* hydroxylated α-Al2O3(0001), with 15.3 bridging OH per nm², reaction O-H* + CoCp(CO)2 → O-Co(CO)2* + CpH (first ligand exchange), 1.37 nm² cell: r2SCAN+rVV10 (remark: not checked against measurements; includes a rearrangement after desorption; other bonds change too) desorption energy of the gaseous product -0.93 eV
* melt-quenched amorphous InGaZnO4 (quench rate 3 K/ps), Zn atom (bonded to 5 O at 1.95 to 2.17 Å), defect-free, quenched sample 6: LAK on r2SCAN geometries (remark: such values missed their lab check; a learned potential made the glass; the sign means little, as η is near 1) electric quadrupole interaction constant C_Q(⁶⁷Zn) -17.9 MHz
* reaction Cu(dmap)2(g) + 2 Al(C2H5)3(g) → Cu(s) + 2 Al(C2H5)2(dmap)(g) + 2 C2H4(g) + H2(g), dmap: 1-dimethylamino-2-propoxide: ωB97M(2) with measured sublimation enthalpies (remark: the same calculation in ωB97M-V missed its lab check) heat of reaction at 298 K (ΔH) -3.19 eV
* amorphous InGaO_x (In/Ga = 1/1), In atom (bonded to 6 O; to 7 O without the defect; 2.21 Å from the defect) at an O vacancy holding one H (charge -1; as H on metal; the missing O was bonded to 2 In and 2 Ga; nearest metals Ga at 1.9 Å, In at 2.1 Å, In at 2.2 Å, Ga at 2.3 Å and Ga at 3.6 Å): r2SCAN (remark: such values missed their lab check, which had only other elements; a learned potential made the glass; metals trap two of the electrons, and in HSE06 such forms are almost never as stable as charge +1) C_Q (e²qQ/h) of ¹¹⁵In -114 MHz, quadrupole asymmetry parameter η 0.46
* Ti3SiC2 (P63/mmc), Be on Si's site: r2SCAN (remark: not checked against measurements) solution energy of Be relative to bulk Be and bulk Si 1.15 eV
* alpha-quartz silicon dioxide, Ga replacing Si next to S replacing O, in its lowest form at each charge: HSE06 (remark: depends on the cell's size; not checked against measurements) minimum principal component of the elastic dipole tensor, charge state +1, Fermi level at the valence band maximum (positive for expansion) -18.8 eV, intermediate principal value of the force dipole tensor (elastic dipole, positive for dilation of the crystal) in the +1 charge state, EF at the valence band top -1.0 eV, maximum eigenvalue of the elastic dipole tensor Pij for q = +1 and EF = E_VBM (positive = expansive) 8.0 eV
* Mo(acac)3 adsorbed on Mo(110) precovered with 6.8 NH per nm², 1.75 nm² cell, acac: acetylacetonate: rev-vdW-DF2 net Bader charge of the adsorbate -2.87 e, adsorbate-induced work function change -0.22 eV, ω_max of the adsorbate (harmonic) 3088 cm^-1
* reaction Zr(CH3O)(MeCp)2(CH3)* + H* → Zr(CH3O)(MeCp)2* + CH4* on Al-terminated D023-ZrAl3(110): r2SCAN+rVV10//rev-vdW-DF2 (remark: the same calculation in rev-vdW-DF2 missed its lab check) ΔE‡ from the separately adsorbed reactants 0.71 eV
* orthorhombic PdSi (palladium monosilicide) (Pnma, orthorhombic), free-standing [100] nanowire (d = 0.73 nm), 16 atoms per repeat, as Pd8Si8, 300 K, current along the wire: RPBE on rescaled r2SCAN geometries (remark: not checked against measurements; partly reconstructed from the ideal cut) conductance in the ballistic limit 3.67 G₀, conductance per unit cross-section in the ballistic limit 0.655 ×10¹⁵ S/m², Sharvin conductance per unit area relative to the bulk value 1.13, conductivity normalised by its bulk value at the same constant τ 0.525
* interstitial N at the Σ5 (310)[001] symmetric tilt grain boundary in θ-CuAl2, 1.1 solute atoms per nm²: r2SCAN + Landauer transport (remark: this method missed its lab check on pure metals' clean boundaries; may include another fault beside the boundary; may not be converged) excess specific resistance relative to the clean boundary 0.198 fΩ m², AR 0.700 fΩ m², average probability of electron reflection 39.3 %, conductance per area from the Landauer formula 0.5617 ×10¹⁵ S/m²
* orthorhombic IrSi (iridium monosilicide) (Pnma, orthorhombic), Ga diffusion by exchange with a vacancy, on Si's site, paired with a vacancy of Si, axes b < a < c: RPBE on r2SCAN geometries (remark: the same calculation in r2SCAN missed its lab check) Ea for diffusion at constant cv 0.94 eV
* ZrO2(-111) (monoclinic, clean surface), ordered monolayer of the carboxylic acid C12H22O2 (R-COOH → RCOO* + H*, R = undec-10-enyl, H* on a surface anion): r2SCAN+rVV10 on rev-vdW-DF2 geometries (remark: this kind of calculation missed its lab check) most favorable packing density by energy per molecule (2.25 or 4.51) 2.25 molecules/nm²
* amorphous InGaO_x (In/Ga = 1/5), H atom (neighbours Ga at 1.57 Å (which has 3 O), Ga at 2.03 Å (3 O); nearest O at 2.50 and 2.59 Å) at an O vacancy holding one H (charge -1; as H on metal; the missing O was bonded to 3 Ga; nearest metals Ga at 1.4 Å, Ga at 1.9 Å, Ga at 2.0 Å, Ga at 3.2 Å and Ga at 3.5 Å): HSE06 on r2SCAN geometries (remark: such values missed their lab check, which had only other elements; a learned potential made the glass; metals trap two of the electrons, and in HSE06 such forms are almost never as stable as charge +1) ²H quadrupolar coupling constant (C_Q) 0.071 MHz, quadrupole asymmetry parameter η 0.37
* cubic gallium(III) phosphide, Pt replacing Ga, net spin 2 μB at charge +1 and 3 μB at charge 0: HISS (remark: the spin is unsure; from an extrapolated curve; such barriers missed their lab check, and real ones can be far lower) classical hole trapping barrier from configuration-coordinate potential energy curves, defect charge 0 before capture 0.06 eV
* pristine monoclinic WO3(001) slab after adding 0.9 HBr per nm² as adsorbate, reaction HBr(g) → HBr(surface, split or whole), 1.08 nm² cell: rev-vdW-DF2//r2SCAN+rVV10 (remark: not checked against measurements) integral reaction energy at this coverage, averaged from zero coverage -0.61 eV
* Pt adatom on Zn(0001): RPBE (remark: the same calculation in r2SCAN+rVV10 missed its lab check on barriers; the adatom is metastable, as it's lower once it enters or rearranges the surface) hopping barrier along the easiest diffusion direction 0.166 eV